First-principles data

CdZn₂Te₃ [Imm2], temperature: 300 | Boltzmann equation in r²SCAN+rVV10 | κ_l,avg (300 K, phonon BTE, r2SCAN) 6.82 W/mK | smallest eigenvalue of the κ_L tensor at 300 K (r2SCAN-BTE) 6.31 W/mK | ratio of maximum to minimum directional lattice thermal conductivity at 300 K from the Boltzmann transport equation with the r2SCAN functional 1.17 | r2SCAN+vdW average phonon linewidth-to-frequency ratio at 300 K 1.3 % | off-diagonal fraction κ_OD/κ_L at 300 K (BTE, r2SCAN) 1.11 %
Cu₂TcBr₆ [P2₁/c], temperature: 300 | Boltzmann equation in r²SCAN (remark: without scattering by spins) | κ_l,avg (300 K, phonon BTE, r2SCAN) 1.01 W/mK | smallest eigenvalue of the κ_L tensor at 300 K (r2SCAN-BTE) 0.85 W/mK | ratio of maximum to minimum directional lattice thermal conductivity at 300 K from the Boltzmann transport equation with the r2SCAN functional 1.42
ordered ZnTe₀.₅S₀.₅ [I4̄2d], temperature: 300 | Boltzmann equation in r²SCAN | κ_l,avg (300 K, phonon BTE, r2SCAN) 14.30 W/mK | smallest eigenvalue of the κ_L tensor at 300 K (r2SCAN-BTE) 14.19 W/mK | ratio of maximum to minimum directional lattice thermal conductivity at 300 K from the Boltzmann transport equation with the r2SCAN functional 1.02 | average phonon linewidth-to-frequency ratio at 300 K from the Boltzmann transport equation with r2SCAN 1.52 % | off-diagonal fraction κ_OD/κ_L at 300 K (BTE, r2SCAN) 0.96 %
LiGe₃SbTe₅ [Cm], temperature: 300 | Boltzmann equation in r²SCAN | κ_l,avg (300 K, phonon BTE, r2SCAN) 0.74 W/mK | lowest directional κ_L at 300 K (r2SCAN) 0.424 W/mK | ratio of maximum to minimum directional lattice thermal conductivity at 300 K from the Boltzmann transport equation with the r2SCAN functional 2.38 | average phonon linewidth-to-frequency ratio at 300 K from the Boltzmann transport equation with r2SCAN 7.24 % | off-diagonal fraction κ_OD/κ_L at 300 K (BTE, r2SCAN) 29.71 %
ZnIn₂SnO₆ [Ibca], temperature: 300 | Boltzmann equation in r²SCAN | κ_l,avg (300 K, phonon BTE, r2SCAN) 5.42 W/mK | lowest directional κ_L at 300 K (r2SCAN) 5.31 W/mK | ratio of the largest to the smallest principal lattice thermal conductivity at 300 K calculated with r2SCAN 1.05 | mean phonon Γ/ω (r2SCAN, 300 K) 2.9 % | off-diagonal fraction κ_OD/κ_L at 300 K (BTE, r2SCAN) 14.37 %
HgSnS₃ [C222₁], temperature: 300, grain: 20 | Boltzmann equation in r²SCAN | κ_l,avg (300 K, phonon BTE, r2SCAN) 0.66 W/mK | smallest eigenvalue of the κ_L tensor at 300 K (r2SCAN-BTE) 0.53 W/mK | ratio of maximum to minimum directional lattice thermal conductivity at 300 K from the Boltzmann transport equation with the r2SCAN functional 1.52 | average phonon linewidth-to-frequency ratio at 300 K from the Boltzmann transport equation with r2SCAN 3.75 % | off-diagonal fraction κ_OD/κ_L at 300 K (BTE, r2SCAN) 12.85 % | average lattice thermal conductivity at 300 K for a grain size of 20 nm (r2SCAN) 0.403 W/mK
NaIn₅S₈ [R3̄m], temperature: 300, grain: 50 | Boltzmann equation in r²SCAN+rVV10 | κ_l,avg (300 K, phonon BTE, r2SCAN) 4.92 W/mK | smallest eigenvalue of the κ_L tensor at 300 K (r2SCAN-BTE) 4.90 W/mK | ratio of maximum to minimum directional lattice thermal conductivity at 300 K from the Boltzmann transport equation with the r2SCAN functional 1.01 | average phonon linewidth-to-frequency ratio at 300 K from the Boltzmann transport equation with r2SCAN 2.59 % | off-diagonal fraction κ_OD/κ_L at 300 K (BTE, r2SCAN) 5.49 % | mean phonon thermal conductivity κ_ph at 300 K and 50 nm grain size calculated using r2SCAN with van der Waals corrections 2.1 W/mK
Ga3AlO6 [P-1], temperature: 300, grain: 3 | Boltzmann equation in r²SCAN | κ_l,avg (300 K, phonon BTE, r2SCAN) 15.74 W/mK | smallest eigenvalue of the κ_L tensor at 300 K (r2SCAN-BTE) 13.25 W/mK | ratio of maximum to minimum directional lattice thermal conductivity at 300 K from the Boltzmann transport equation with the r2SCAN functional 1.32 | average phonon linewidth-to-frequency ratio at 300 K from the Boltzmann transport equation with r2SCAN 1.10 % | off-diagonal fraction κ_OD/κ_L at 300 K (BTE, r2SCAN) 3.00 % | orientationally averaged lattice thermal conductivity κ_lat for 3 nm grains at 300 K from the Boltzmann transport equation with r2SCAN 1.91 W/mK
CsAgZrTe₃ [Cmc2₁], temperature: 300 | Boltzmann equation in r²SCAN+rVV10 | κ_l,avg (300 K, phonon BTE, r2SCAN) 0.82 W/mK | smallest eigenvalue of the κ_L tensor at 300 K (r2SCAN-BTE) 0.43 W/mK | ratio of maximum to minimum directional lattice thermal conductivity at 300 K from the Boltzmann transport equation with the r2SCAN functional 2.98 | r2SCAN+vdW average phonon linewidth-to-frequency ratio at 300 K 3.5 % | proportion of κ_lat due to interband phonon tunnelling at 300 K (r2SCAN with vdW interactions) 12.82 %
GaAl₂P₃ [Imm2], temperature: 300 | Boltzmann equation in r²SCAN | κ_l,avg (300 K, phonon BTE, r2SCAN) 45.62 W/mK | lowest directional κ_L at 300 K (r2SCAN) 40.19 W/mK | ratio of the largest to the smallest principal lattice thermal conductivity at 300 K calculated with r2SCAN 1.36 | mean phonon Γ/ω (r2SCAN, 300 K) 0.4 % | off-diagonal fraction κ_OD/κ_L at 300 K (BTE, r2SCAN) 0.00 %
CuAlSiSe₄ [I4̄], temperature: 300 | Boltzmann equation in r²SCAN | κ_l,avg (300 K, phonon BTE, r2SCAN) 6.04 W/mK | smallest eigenvalue of the κ_L tensor at 300 K (r2SCAN-BTE) 5.46 W/mK | ratio of maximum to minimum directional lattice thermal conductivity at 300 K from the Boltzmann transport equation with the r2SCAN functional 1.32 | average phonon linewidth-to-frequency ratio at 300 K from the Boltzmann transport equation with r2SCAN 1.43 %
ordered Cd₀.₂Zn₀.₈Te [I4̄], temperature: 300 | Boltzmann equation in r²SCAN | κ_l,avg (300 K, phonon BTE, r2SCAN) 8.20 W/mK | smallest eigenvalue of the κ_L tensor at 300 K (r2SCAN-BTE) 7.94 W/mK | ratio of maximum to minimum directional lattice thermal conductivity at 300 K from the Boltzmann transport equation with the r2SCAN functional 1.05 | average phonon linewidth-to-frequency ratio at 300 K from the Boltzmann transport equation with r2SCAN 1.08 % | off-diagonal fraction κ_OD/κ_L at 300 K (BTE, r2SCAN) 1.37 %
ScGaO₃ [C2/m], temperature: 300 | Boltzmann equation in r²SCAN | κ_l,avg (300 K, phonon BTE, r2SCAN) 22.43 W/mK | lowest directional κ_L at 300 K (r2SCAN) 16.13 W/mK | ratio of maximum to minimum directional lattice thermal conductivity at 300 K from the Boltzmann transport equation with the r2SCAN functional 2.03 | average phonon linewidth-to-frequency ratio at 300 K from the Boltzmann transport equation with r2SCAN 0.99 % | off-diagonal fraction κ_OD/κ_L at 300 K (BTE, r2SCAN) 1.32 %
AuSbSe [Pca2₁], temperature: 300 | Boltzmann equation in r²SCAN+rVV10 | κ_l,avg (300 K, phonon BTE, r2SCAN) 3.27 W/mK | smallest eigenvalue of the κ_L tensor at 300 K (r2SCAN-BTE) 0.56 W/mK | ratio of maximum to minimum directional lattice thermal conductivity at 300 K from the Boltzmann transport equation with the r2SCAN functional 9.23 | average phonon linewidth-to-frequency ratio at 300 K from the Boltzmann transport equation with r2SCAN 1.20 % | off-diagonal fraction κ_OD/κ_L at 300 K (BTE, r2SCAN) 2.00 %
RbCuHfSe₃ [Cmcm], temperature: 300 | Boltzmann equation in r²SCAN | κ_l,avg (300 K, phonon BTE, r2SCAN) 1.57 W/mK | smallest eigenvalue of the κ_L tensor at 300 K (r2SCAN-BTE) 0.52 W/mK | ratio of maximum to minimum directional lattice thermal conductivity at 300 K from the Boltzmann transport equation with the r2SCAN functional 4.44 | mean phonon Γ/ω (r2SCAN, 300 K) 3.9 % | relative coherence contribution to the lattice thermal conductivity at 300 K (r2SCAN) 10.49 %
ZnTe, temperature: 300 | Boltzmann equation in r²SCAN+rVV10 | κ_l,avg (300 K, phonon BTE, r2SCAN) 20.56 W/mK | smallest eigenvalue of the κ_L tensor at 300 K (r2SCAN-BTE) 20.56 W/mK | ratio of maximum to minimum directional lattice thermal conductivity at 300 K from the Boltzmann transport equation with the r2SCAN functional 1.00 | r2SCAN+vdW average phonon linewidth-to-frequency ratio at 300 K 1.1 % | off-diagonal fraction κ_OD/κ_L at 300 K (BTE, r2SCAN) 0.71 %; vs observed: thermal conductivity 0.18 W/(cm K) (cubic, 300 K)